{"formula": "amorphous SiO2 with 4.1 OH per nm²", "case": "C atom (in a molecule with no bond to the surface; bonded to H and 2 C) of intact adsorbed acetylacetone (enol), coverage 0.69 per nm²", "xc": "HSE06 ΔSCF on r2SCAN+rVV10 geometries", "remark": "not checked against measurements; one small patch, and a learned potential made the glass; the surface is metastable, as it has a lower form", "core-level C 1s binding-energy shift (relative to C bonded to H and 2 C in gaseous Hacac) [eV]": -0.09}
{"formula": "Si(100)-(2×1), with one OH and one H on each dimer, and every OH on the same side of the row", "case": "C atom (in C12H33HfN4; bonded to 3 H and N; one of 4 alike) of reacted Hf(NEtMe)4 (turned into C12H33HfN4 (with H from the slab, on O)), coverage 0.42 per nm²", "xc": "PBEsol ΔSCF on r2SCAN+rVV10 geometries", "remark": "not checked against measurements; other products may be lower", "core-level C 1s binding-energy shift (relative to C bonded to 3 H and N in gaseous Hf(NEtMe)4) [eV]": -1.29}